Simulation summary

r2SCAN run on Ga2O5Sn2 [Pbcn] finished: theoretical minimum direct energy gap = 2.63 eV